Simulation summary

We ran r2SCAN+rVV10 on Cs2IrO2Cl4 [#139] and found that its sizes of spin moments (with spin-orbit coupling, Ir) is 0.26 μB, its sizes of spin moments (with spin-orbit coupling, O) is 0.27 μB and its net spin moment (with spin-orbit coupling) is 1.00 μB per formula unit. When LaPd4Si2 [#136] is calculated with r2SCAN, the resistivity times mean free path along worst axis is 22.9 ×10⁻¹⁶ Ω m². We ran HSE06 on NaAgMnBr6 [#149] and found that its sizes of the largest moments within atomic spheres (Mn) is 4.47 μB, its sizes of the largest moments within atomic spheres (Ag) is 0.45 μB and its sizes of the largest moments within atomic spheres (Br) is 0.17 μB. We ran r2SCAN on Mn2Fe [#15] and found that its elastic constant (C46) is 1.4 GPa. When Bi2ZnPdO6 [#146] is calculated with r2SCAN, the shear modulus is 37.2 GPa, the Young's modulus is 101 GPa, the Poisson ratio is 0.35, the density is 9.00 g/cm³, the hydrostatic bulk modulus is 110 GPa and the universal anisotropy index is 1.3. We ran r2SCAN+rVV10 on Y4AlSe3 [#65] and found that its states at the Fermi level is 0.37 per eV per atom. When La4PdPt3 [#25] is calculated with r2SCAN, the plasma frequency is 4.78 eV, the rms Fermi velocity is 5.55 ×10⁵ m/s, the resistivity times mean free path is 12.5 ×10⁻¹⁶ Ω m², the lowest plasma frequency is 3.84 eV, the highest plasma frequency is 5.56 eV and the resistivity times mean free path along best axis is 9.28 ×10⁻¹⁶ Ω m². When PdAuF5 [#2] is calculated with r2SCAN, the electrons per atom (filled shells, Pd 4d) is 8.2, the band centre from the valence band top (filled shells, Pd 4d) is -2.06 eV, the electrons per atom (filled shells, Au 5d) is 8.7, the band centre from the valence band top (filled shells, Au 5d) is -4.26 eV, the electrons per atom (filled shells, F 2p) is 5.6 and the band centre from the valence band top (filled shells, F 2p) is -4.50 eV. We ran r2SCAN on Ti2RhPtCu2Al2 [#115] and found that its elastic constant (C11) is 277 GPa, its elastic constant (C12) is 96.1 GPa, its elastic constant (C13) is 165 GPa, its elastic constant (C33) is 208 GPa, its elastic constant (C44) is 85.5 GPa and its elastic constant (C66) is 21.3 GPa. We ran r2SCAN on ZrGa2 [#74] and found that its interband ε2 (3 eV) is 19 and its interband ε2 (5 eV) is 14. We ran r2SCAN on BaLa3Au4 [#6] and found that its field gradient Vzz (Ba) is 8.46 ×10²¹ V/m², its field gradient's asymmetry (Ba) is 0.57, its quadrupole coupling size (Ba) is 48.3 MHz and its highest NQR line (Ba) is 25.4 MHz. We ran r2SCAN on C14 ZrAl2 [#194] (remark: metallic, and in good metals electrons carry most of the heat) and found that its electronic thermal conductivity by Wiedemann Franz at 300 K is 21 W/(m K), its bulk over shear modulus is 1.23, its longitudinal sound speed is 7.46 km/s, its transverse sound speed is 4.66 km/s, its mean sound speed is 5.13 km/s, its Debye temperature is 588 K and its minimum lattice thermal conductivity is 1.4 W/(m K).